1. MoO$_2$* dissociation to MoO* + O* at the (110) surface of molybdenum: r2SCAN+rVV10//rev-vdW-DF2 (remark: the same calculation in rev-vdW-DF2 missed its lab check; the saddle has no imaginary mode on a rigid slab; an earlier saddle may be higher) activation barrier relative to the adsorbed reactant 0.17 eV
2. ring opening of adsorbed cyclo[C(CC)CHCH(O)CHCH] to CHCHCH(O)CHCCC* on Ru(10$\bar{1}$1): r2SCAN+rVV10//rev-vdW-DF2 (remark: the same calculation in rev-vdW-DF2 missed its lab check) activation barrier relative to the adsorbed reactant 1.10 eV